First-principles data

crystal; system; functional; remark; result
low-density non-crystalline InGaZnO4 (mass density 4.75 g/cm³); 24 Ga atoms, pristine structure from quench run 5; r²SCAN; "such values missed their lab check; a learned potential made the glass"; "all-site mean magnitude of C_Q (eQV_zz/h) for ⁷¹Ga 16.8 MHz; mean absolute ⁷¹Ga C_Q of the 20 GaO4 sites 17.7 MHz; mean absolute ⁷¹Ga C_Q of the 4 GaO5 sites 12.3 MHz"
a-InGaZnO (In:Ga:Zn = 2:1:1); 18 Ga atoms, pristine structure from quench run 3; r2SCAN with semicore states; "such values missed their lab check; a learned potential made the glass"; "all-site mean magnitude of C_Q (eQV_zz/h) for ⁷¹Ga 16.6 MHz; mean absolute ⁷¹Ga C_Q of the 12 GaO4 sites 17.4 MHz; mean absolute ⁷¹Ga C_Q of the 5 GaO5 sites 16.0 MHz"